At the r2SCAN+rVV10 level, the reaction Si-O + H2O → Si-OH + H-O of one molecule with one Si-O bond in amorphous SiO2 (at one 1.62 Å bond picked as typical, with the attacked Si bonded to 4 O, and the leaving O to 2 Si at an angle of 128° to the bond) (remark: a learned potential made the glass) shows a zero-point energy correction to the pre-reaction complex energy (relative to the free gas and the empty glass) of 0.08 eV, a zero-point correction to E$_{TS}$, with the free gas and the empty glass as reference of -0.01 eV and a change in zero-point energy on reaction (from the free molecule and the empty glass) of 0.09 eV.
According to DFT-LDA, CaTiO$_3$ perovskite ((001) film clamped to the lattice of SrRuO3, space group Pmn21, pseudocubic axes a ≤ b, single domain at 0 K and fixed strain) (remark: the same calculation in r2SCAN+rVV10 missed its lab check; the cell is polar, so this may be a frozen ferroelectric's response; r2SCAN+rVV10 overestimates undoped CaTiO3's permittivity) has an out-of-plane ε$_r$ between E = −1 and +1 MV/cm of 59.9, an out-of-plane induced polarization at 1 MV/cm of 5.21 μC/cm2 and a dielectric energy storage density under a field of 1 MV/cm perpendicular to the film of 2.58 J/cm³.
According to RPBE//r2SCAN+rVV10, the reaction NH3(g) → NH2* + H* (dissociative adsorption) at two neighbouring atoms of a step's edge (bare Si and bare Si) on otherwise hydrogen-terminated 4H-SiC(000-1) surface with steps one bilayer high (2.62 nm² cell) (remark: r2SCAN+rVV10 missed its lab check on barriers; a spin crossing wasn't calculated) has an activation energy from the adsorbed state of 0.03 eV and a reverse reaction barrier of 2.19 eV.
At the transition-state theory on RPBE with r2SCAN+rVV10's prefactor level, a single Rh adatom at an A step (with a square microfacet) of Cu(111) (remark: the same calculation in r2SCAN+rVV10 missed its lab check on barriers; the adatom is metastable, as it's lower once it enters or rearranges the surface; the prefactor is assumed, and may be tenfold off) shows a k$_{ex}$,down per path (T = 25 °C) of 5.2e+10 s⁻¹.
According to PBE0-D3(BJ)//ωB97X-D3(BJ), the gas-phase dissociation ZrCl3(OSiMe3) → ZrCl2(OSiMe3) + Cl (remark: not checked against measurements) has a bond dissociation energy D_0 of 5.00 eV.
At the LAK on r2SCAN geometries level, a Ga atom (bonded to 5 O; 2.88 Å from the defect) at an O vacancy holding two H (charge 0; as two H on metals; the missing O was bonded to 2 Ga and 2 Zn; nearest metals Zn at 1.8 Å, Ga at 2.0 Å, Ga at 2.1 Å, Zn at 2.3 Å and Ga at 3.3 Å) in amorphous Ga-Zn oxide (Ga:Zn = 5:1) (remark: such values missed their lab check; a learned potential made the glass) shows a ⁷¹Ga quadrupolar coupling constant C_Q of -21.2 MHz.
According to rev-vdW-DF2, Mo(CO)6 adsorbed on the Mo(321) surface (remark: this method missed its lab check; some starts fell apart, so it may be short-lived) has an adsorption energy E$_{ads}$ (negative = bound) of -5.35 eV and a formation energy relative to Mo(s), CH$_4$(g), H$_2$O(g) and H$_2$(g) of 6.08 eV.
According to HSE06 on r2SCAN geometries, a Zn atom (bonded to 4 O; 2.40 Å from the defect) at interstitial H (charge +1; as a hydroxyl; nearest metals Zn at 2.4 Å, Zn at 2.6 Å, Zn at 2.9 Å, In at 2.9 Å and In at 3.4 Å) in amorphous In-Ga-Zn oxide (In:Ga:Zn = 1:1:2) (remark: such values missed their lab check; a learned potential made the glass) has a ⁶⁷Zn NMR quadrupolar coupling parameter C_Q of 23.4 MHz.